- α-cristobalite SiO<sub>2</sub>(101) surface with 4.9 single silanol groups/nm², reaction O-H* + ZnMe2 → O-ZnMe* + CH4 (first ligand exchange), 1.63 nm² supercell: transition-state theory on HSE06-D3(BJ)//r2SCAN+rVV10 with a ωB97M-V cluster correction (remark: r2SCAN+rVV10 missed its lab check on barriers) log10 of the rate of crossing the barrier in s⁻¹ (from the gas at 1 Torr, per free site, 100 °C) -0.9, log10 of the rate of crossing the barrier in s⁻¹ (from the gas at 1 Torr, per free site, 200 °C) -0.5, log10 of the rate of crossing the barrier in s⁻¹ (from the gas at 1 Torr, per free site, 300 °C) -0.2, log10 of the rate of crossing the barrier in s⁻¹ (from the gas at 1 Torr, per free site, 400 °C) 0.0, log10 of the rate constant of crossing the barrier in s⁻¹ (from the adsorbed state, 100 °C) 3.6, log10 of the rate constant of crossing the barrier in s⁻¹ (from the adsorbed state, 200 °C) 5.5